Formula, Symmetry, Theory, Result
C24H32I6N4Pb, P-1, r2SCAN+rVV10, Pb 6p orbital occupancy per atom 1.6; mean energy of the filled lead 6p states measured from the valence band edge -3.18 eV; C 2p orbital occupancy per atom 2.8; mean energy of the filled carbon 2p states measured from the valence band edge -5.56 eV; I 5p orbital occupancy per atom 5.6; mean energy of the filled iodine 5p states measured from the valence band edge -1.25 eV
YPtZnGe2, I-4m2, r²SCAN, Ge 4s orbital occupancy per atom 1.4; Ge 4s-band center vs. EF (occupied states) -9.90 eV; Ge 4p orbital occupancy per atom 3.2; Ge 4p-band center vs. EF (occupied states) -4.15 eV